1. ionizing electron–Fe(OH) collision yielding OH⁺ + Fe + 2e in the gas phase: B2GP-PLYP-D3(BJ)//ωB97X-D3(BJ) (remark: not checked against measurements; a ground state's spin is unsure) thermodynamic threshold energy at 0 K 16.26 eV